DFT results

Mg₂Ni₄AsP₃ in #38 (sheared by +3.6% between the [100] and [001] axes) was studied in DFT (PBEsol) (remark: without LO-TO splitting), where its highest-frequency Γ mode without LO–TO splitting equals 492 cm-1.